DFT results

r2SCAN run on Sc5HfTi2N8 (space group P2/m) finished: magnetization M = 0.00 μB/atom